{"compound": "TiI(ads) on Al₃Ti(110) with Al termination", "method": "RPBE//rev-vdW-DF2", "remark": "the same calculation in rev-vdW-DF2 missed its lab check", "E_form (ref. Ti(s), HI(g), H₂(g)) [eV]": -1.49}
{"compound": "CsCl-type RuAl Σ3 (111)[11̄0] symmetric tilt boundary with Ti replacing Ru", "system": "areal solute density 1.62 atoms/nm²", "method": "r2SCAN + Landauer transport", "remark": "this method missed its lab check on pure metals' clean boundaries; may not be converged", "RA_doped − RA_clean [fΩ m²]": 0.3, "RA [fΩ m²]": 1.80, "mean reflection coefficient for electrons [%]": 71.4, "ballistic Landauer conductance per unit area [×10¹⁵ S/m²]": 0.3970}
{"compound": "clean Si(100)-p(2×2) with buckled dimers", "system": "C atom (bonded to H and 2 C, and to Si of the surface) of intact adsorbed Pt(MeCp)Me3, at a coverage of 0.85/nm²", "method": "HSE06 ΔSCF on r2SCAN+rVV10 geometries", "remark": "its lab check passed, but had no case like this; partly dissociated, with a bond stretched by over 18%; at best metastable, as a reacted form is lower", "EB(C 1s) (adsorbate-free surface E_vac = 0, calibrated to one experimental line) [eV]": 289.54}
{"compound": "indium zinc oxide (amorphous, 1 In per 1 Zn)", "system": "Zn atom (bonded to 4 O; 2.24 Å from the defect) at interstitial H (charge +1; as a hydroxyl; nearest metals Zn at 2.2 Å, Zn at 2.4 Å, Zn at 2.5 Å, In at 2.6 Å and In at 2.7 Å)", "method": "r2SCAN", "remark": "not checked against measurements; a learned potential made the glass; includes a lasting rearrangement of the glass; without the cell's charged background, about 0.2 eV higher per unit of positive charge; with the core hole its sign may differ", "Zn 1s BE shift (initial state only) vs. mean Zn BE of the defect-free film [eV]": 0.10, "Zn 1s binding energy shift in the initial-state approximation, relative to the same atom without the defect [eV]": 0.11}
{"compound": "gas-phase reaction Ga(SiH3)3 → Ga(SiH3)2 + SiH3", "method": "a collision-limit estimate on ωB97M-V//PBE0-D3(BJ)", "remark": "not checked against measurements", "log₁₀ of the upper-bound high-pressure-limit rate coefficient in s⁻¹ at 200 °C": -12.7, "log₁₀ of the upper-bound high-pressure-limit rate coefficient in s⁻¹ at 300 °C": -7.4, "log₁₀ of the upper-bound high-pressure-limit rate coefficient in s⁻¹ at 400 °C": -3.7}
{"compound": "N at the Cu Σ3 (111)[11̄0] symmetric tilt GB (fcc)", "system": "minimum-energy interstitial configuration, one solute per 0.66 nm²", "method": "r2SCAN", "remark": "this method missed its lab check", "ΔE_seg from a bulk Cu interstitial site (negative = attractive) [eV]": -0.09}
{"compound": "diamond-cubic germanium", "space_group": "Fd3̄m, #227", "system": "oxygen in an interstitial position (Oᵢ), at the measured lattice, charge 0, C1 but nearly C2 symmetry, atom: the defect's O, with 2 Ge as neighbours", "method": "r2SCAN", "maximum eigenvalue of the atom's 3×3 on-site Hessian block (all other atoms frozen) [eV/Å²]": 39.0, "middle eigenvalue of the on-site force-constant matrix with all other atoms held fixed [eV/Å²]": 6.82, "on-site force constant along the softest direction (all other atoms fixed) [eV/Å²]": 0.62}
{"compound": "the gas-phase dissociation InH2Me⁺ → InH2 + CH3⁺", "method": "ωB97M-V//ωB97X-D3(BJ)", "remark": "not checked against measurements", "E_diss at 0 K [eV]": 3.77}
{"compound": "reaction Rh(CH2CHCH2)(CO)2(g) + 3/2 HCOOH(g) → Rh(s) + 3/2 CO2(g) + 3/2 C2H2(g) + 2 CO(g) + 5/2 H2(g)", "method": "ωB97M(2) with measured sublimation enthalpies", "remark": "the same calculation in ωB97M-V missed its lab check", "reaction enthalpy at 298 K [eV]": 3.42}
{"compound": "gaseous iPrCp", "system": "name: isopropylcyclopentadienyl radical", "method": "binary-encounter-Bethe (BEB) theory on Hartree-Fock orbitals with an ωB97M-V threshold", "remark": "not checked against measurements; its ionization threshold is unsure", "peak position of the electron-impact ionization cross section [eV]": 74}
{"compound": "alpha-gallium(III) nitride", "system": "nitrogen antisite on the gallium site (N_Ga), charge +1, C3v symmetry, local vibrational mode: the highest of 5, 2-fold degenerate", "method": "r2SCAN", "remark": "may lie within the host's longitudinal optical band", "fraction of the mode's kinetic energy localized on the defect's N atom": 0.44, "modal KE fraction (N neighbor, 1.48 Å from defect N)": 0.11, "modal KE fraction (N neighbor, 1.49 Å from defect N)": 0.11, "modal KE fraction (N neighbor, 1.51 Å from defect N)": 0.09, "kinetic energy fraction of the mode localized on a N atom near the defect": 0.06}
{"compound": "B20 rhodium silicide", "system": "monocrystalline, zero surface specularity, mean over crystallographic orientations", "method": "r2SCAN + SOC + a Boltzmann size-effect model", "remark": "not checked against measurements; its bulk resistivity comes from a calculation that missed its lab check; leaves out conduction by topological surface states", "resistivity of a 5 nm wide square wire at 295 K [μΩ·cm]": 229, "resistivity of a 10 nm wide square wire at 295 K [μΩ·cm]": 149, "resistivity of a 20 nm wide square wire at 295 K [μΩ·cm]": 107, "resistivity of a 50 nm wide square wire at 295 K [μΩ·cm]": 81.2}
{"compound": "indium gallium oxide (amorphous, 1 In per 2 Ga)", "system": "O vacancy holding one H (charge 0; as H on metal; the missing O was bonded to 1 In and 2 Ga; nearest metals Ga at 1.6 Å, Ga at 1.7 Å, In at 2.9 Å, Ga at 3.1 Å and Ga at 3.2 Å)", "method": "HSE06", "remark": "not checked against measurements; a learned potential made the glass", "excess energy over the mean of the next higher and next lower charge states (positive means never the ground state) [eV]": 1.17}
{"compound": "bare (100) face of TiN", "system": "reaction Ru(dmbd)(CO)3 → Ru(dmbd)(CO)2* + CO* (Ru(dmbd)(CO)3 = tricarbonyl(2,3-dimethylbutadiene)ruthenium) at a full inhibitor layer of butanethiol (bound by BuSH → C4H9S* + ½ H2; 5.6 per nm²), 1.78 nm² surface unit cell", "method": "r2SCAN+rVV10", "remark": "not checked against measurements; from a constrained structure, not a true saddle; the inhibitors move aside, over an unknown barrier; the reference layer relaxed to a lower form", "apparent activation energy relative to the separated reactants [eV]": 5.64, "increase in TS energy caused by the inhibitor, relative to the uninhibited surface, each at its best site [eV]": 6.63}
{"compound": "polar orthorhombic (Pca21) HfO2 with Ba on 3.12% of the cation sites and compensating vacancies on 1.56% of the O sites", "system": "(001) film at +2% biaxial strain, one quasi-random Hf31BaO63 cell, single domain, axis 1 the long one and 3 along the polarization as counted from fluorite", "method": "LDA", "remark": "not checked against measurements", "piezoelectric stress constant e33 [C/m2]": -2.03, "piezoelectric stress constant e31 [C/m2]": -2.33, "piezoelectric stress constant e32 [C/m2]": -1.81, "piezoelectric stress constant e15 [C/m2]": -0.47, "piezoelectric stress constant e24 [C/m2]": 0.45}
{"compound": "an O vacancy with added F near the interface of amorphous HfO2 on amorphous InGaZn4O7", "system": "1.8 Å into the amorphous HfO2 from interface 1", "method": "HSE06", "remark": "one site in one model", "net spin polarization N↑ − N↓ in charge state +1 [Bohr magnetons]": 0.00, "nearest-neighbour distance of the F atom (F–Hf), q = +1 [Å]": 2.17, "net atomic charge on the F atom from IAO population analysis, charge state +1 [e]": -0.48}
{"compound": "amorphous SiO₂ surface with an OH density of 4.1 nm⁻²", "system": "reaction C3H9OSi* + H* → C3H10OSi at a full inhibitor layer of (diethylamino)trimethylsilane (bound by SiMe3(NEt2) + H* → SiC3H9* + C4H11N; 2.8 per nm²), 1.45 nm² surface unit cell", "method": "ωB97M-V//r2SCAN+rVV10", "remark": "r2SCAN+rVV10 missed its lab check on layers' densities and losses; a lower path may exist; an unconfirmed saddle; one patch of a glass that a learned potential made; the slab has a lower form", "activation energy barrier [eV]": 1.52}
{"compound": "gaseous AlCl3(py)", "system": "name: trichloro(pyridine)aluminium", "method": "binary-encounter-Bethe (BEB) theory on Hartree-Fock orbitals with an ωB97M-V threshold", "remark": "not checked against measurements", "total electron ionization cross section at 12 eV [Å²]": 0.277, "total electron ionization cross section at 15 eV [Å²]": 2.87, "total electron ionization cross section at 20 eV [Å²]": 7.87, "total electron ionization cross section at 30 eV [Å²]": 15.1, "total electron ionization cross section at 50 eV [Å²]": 21.3, "total electron ionization cross section at 70 eV [Å²]": 22.6}
{"compound": "3C-silicon carbide", "space_group": "F4̄3m, #216", "system": "boron–boron complex (B_C–B_Si), ground-state structure at each charge state q", "method": "HSE06", "remark": "it may have changed its form; not checked against measurements", "CTL (+1/0) from the valence band edge at -1% strain, [110] uniaxial loading, most favourable orientation [eV]": 0.023}
{"compound": "wurtzite-type AlN with calcium substituted on 8.33% and titanium on 8.33% of the cation sites", "system": "(0001) epitaxial film, 0% biaxial strain, alloy modeled by one Al₄₀Ca₄Ti₄N₄₈ SQS", "method": "r2SCAN+rVV10", "remark": "not checked against measurements", "a [Å]": 3.180, "lattice parameter c [Å]": 5.020}
{"compound": "reduced-density amorphous InGaZnO₄ (ρ = 5.53 g cm⁻³)", "system": "Zn atom (bonded to 5 O; 3.77 Å from the defect) at an O vacancy (charge 0; the missing O was bonded to 1 Ga and 3 Zn; nearest metals Zn at 1.7 Å, Ga at 1.8 Å, Zn at 2.2 Å, Zn at 3.3 Å and Zn at 3.5 Å)", "method": "r2SCAN", "remark": "such values missed their lab check; a learned potential made the glass", "⁶⁷Zn quadrupole coupling constant (C_Q) [MHz]": -26.9, "EFG tensor asymmetry": 0.30}
{"compound": "gas-phase dissociative ionization e⁻ + Ru(allyl)Cl(CO)3 → RuCl(CO)3 + allyl⁺ + 2 e⁻", "method": "ωB97M-V//ωB97X-D3(BJ)", "remark": "not checked against measurements", "0 K thermochemical threshold energy [eV]": 10.57}
{"compound": "zircon-type ZrSiO₄", "system": "arsenic on the zirconium site (As_Zr), best-case growth conditions for incorporation, μ_As = -1.15 eV and μ_Zr = -8.81 eV with the elemental standard states as zero", "method": "r2SCAN with HSE06 band edges + a polaron self-interaction correction", "remark": "not checked against measurements", "charge-state 0 formation energy (EF at the VB maximum) [eV]": 3.44}
{"compound": "the gas-phase reaction [Bi(OiPr)3]2 → 2 Bi(OiPr)3", "method": "a collision-limit estimate on ωB97M-V//PBE0-D3(BJ)", "remark": "not checked against measurements", "log₁₀ of the upper-bound high-pressure-limit rate coefficient in s⁻¹ at 200 °C": 10.4, "log₁₀ of the upper-bound high-pressure-limit rate coefficient in s⁻¹ at 300 °C": 12.1}
{"compound": "freestanding ZrO₂ membrane with (100) faces and 6 cation layers, derived from the antipolar orthorhombic Pbca polymorph", "system": "top and bottom surfaces each with 2 O swapped for as many NH per 27 Å², Miller indices of the 10.1 × 5.3 × 5.1 Å cell", "method": "LDA on r2SCAN+rVV10 geometries", "remark": "not checked against measurements; sensitive to the arrangement of H", "absolute electrostatic potential energy difference between the vacuum regions on either side of the slab [eV]": 0.00}
{"compound": "Σ59 (553)[1-10] symmetric tilt grain boundary in CsCl-type NiAl", "method": "r2SCAN + Landauer transport", "remark": "this method missed its lab check on pure metals' clean boundaries", "RA [fΩ m²]": 0.823, "mean reflection coefficient for electrons [%]": 46.7, "ballistic Landauer conductance per unit area [×10¹⁵ S/m²]": 0.5675}
{"compound": "initially bare Si0.5Ge0.5(100), with buckled dimers (p(2×2)), after adsorbing 8.2 Br per nm²", "system": "surface unit cell of 1.23 nm²", "method": "r2SCAN+rVV10", "remark": "a rebuilt layer, which a real surface needn't reach; one random arrangement of the alloy", "average Bader charge before modification on lifted surface Si bonded to 3 added Br [e]": 0.21, "average Bader charge after modification on lifted surface Si bonded to 3 added Br [e]": 2.10}
{"compound": "Co(CO) adsorbed on Co/Si-terminated CoSi(100) precovered with 13.7 Si per nm²", "system": "1.17 nm² cell", "method": "rev-vdW-DF2", "net atoms-in-molecules (AIM) charge of the adsorbate [e]": -0.50, "ΔΦ (after minus before adsorption) [eV]": 0.23, "highest harmonic vibrational frequency of the adsorbate [cm^-1]": 1984}
{"compound": "layer of H adatoms on Si-terminated ZrSi₂(021) (lattice parameters c < a < b)", "system": "0.92 nm² surface supercell", "method": "RPBE//rev-vdW-DF2", "remark": "not checked against measurements; at best metastable in rev-vdW-DF2", "E_f per adsorbate at 21.8 nm⁻² (average, referenced to H₂(g)) [eV]": 0.04}
{"compound": "Au adatom defect on a suspended 1T-SnS₂ monolayer", "method": "r2SCAN+rVV10", "remark": "depends on the cell's size; such values missed their lab check", "(0/1−) defect level above the top of the valence band [eV]": 2.05, "(0/1−) defect level below the bottom of the conduction band [eV]": -0.10, "vacuum-referenced (0/-1) charge transition level [eV]": -5.06}
{"compound": "rearranged bare β-Si₃N₄(0001) after 3-for-1 replacement of nitrogen by fluorine (2.0 N replaced per nm²)", "system": "removal of one surface atom as SiF4(g), surface unit cell of 1.50 nm²", "method": "RPBE//r2SCAN+rVV10", "remark": "not checked against measurements; a rebuilt layer, which a real surface needn't reach; an upper bound", "energy of removal at the most favourable site found, using surface ligands where any are needed [eV]": 8.86}
{"compound": "gas-phase dissociation Ir(iPr-amd)(CO)2⁻ → Ir(iPr-amd)(CO)⁻ + CO", "system": "iPr-amd: N,N'-diisopropylacetamidinato", "method": "ωB97M-V//ωB97X-D3(BJ)", "remark": "not checked against measurements", "E_diss at 0 K [eV]": 1.64}